Crystal	Space group	Case	Method	Result
orthorhombic GeAsS	Pnna	600 K	r2SCAN+rVV10	median v$_g$ of heat-carrying phonons along the κ$_{max}$ direction 2.0 km/s; median lifetime of heat-carrying phonons along the direction of highest thermal conductivity 14 ps
Ni3PtO2(BO3)2	C2/m	at 300 K	r2SCAN+U	median group velocity v$_g$ of the heat carriers in the most thermally resistive direction 2.6 km/s; median relaxation time of heat-carrying phonons along the lowest-κ direction 44 ps
orthorhombic RhF$_4$ (rhodium(IV) fluoride)	Fdd2	300 K	r2SCAN meta-GGA	median group velocity v$_g$ of the heat carriers in the most thermally resistive direction 1.5 km/s; median relaxation time of heat-carrying phonons along the lowest-κ direction 18 ps
monoclinic MnSnSe$_4$	P2/m	600 K	r2SCAN+rVV10	median v$_g$ of heat-carrying phonons along the κ$_{max}$ direction 2.0 km/s; median lifetime of heat-carrying phonons along the direction of highest thermal conductivity 9.3 ps
orthorhombic CaGeS$_2$	Pmc2$_1$	600 K	r2SCAN meta-GGA	median group velocity v$_g$ of the heat carriers in the most thermally resistive direction 1.8 km/s; median relaxation time of heat-carrying phonons along the lowest-κ direction 1.5 ps
trigonal Ca$_3$Cu$_2$Zn$_2$As$_4$	P$\bar{3}$m1	300 K	r2SCAN meta-GGA	median group velocity v$_g$ of the heat carriers in the most thermally resistive direction 2.1 km/s; median relaxation time of heat-carrying phonons along the lowest-κ direction 18 ps
CrPS4	C2/m	at 600 K	r2SCAN+rVV10	median v$_g$ of heat-carrying phonons along the κ$_{max}$ direction 2.9 km/s; median lifetime of heat-carrying phonons along the direction of highest thermal conductivity 11 ps
monoclinic RbSb$_2$	C2/m	300 K	r2SCAN+rVV10	median v$_g$ of heat-carrying phonons along the κ$_{max}$ direction 1.0 km/s; median lifetime of heat-carrying phonons along the direction of highest thermal conductivity 5.8 ps
orthorhombic Sr$_2$InGaO$_5$	Cmc2$_1$	300 K	r2SCAN meta-GGA	median v$_g$ of heat-carrying phonons along the κ$_{max}$ direction 2.1 km/s; median lifetime of heat-carrying phonons along the direction of highest thermal conductivity 5.1 ps
monoclinic ScSeS	C2/m	600 K	r2SCAN meta-GGA	median v$_g$ of heat-carrying phonons along the κ$_{max}$ direction 2.2 km/s; median lifetime of heat-carrying phonons along the direction of highest thermal conductivity 5.0 ps
monoclinic CsSi(P$_2$O$_7$)F	P2$_1$	600 K	r2SCAN meta-GGA	median group velocity v$_g$ of the heat carriers in the most thermally resistive direction 1.6 km/s; median relaxation time of heat-carrying phonons along the lowest-κ direction 4.9 ps
trigonal BaRuSbO$_6$	P312	300 K	r2SCAN meta-GGA	median group velocity v$_g$ of the heat carriers in the most thermally resistive direction 1.5 km/s; median relaxation time of heat-carrying phonons along the lowest-κ direction 13 ps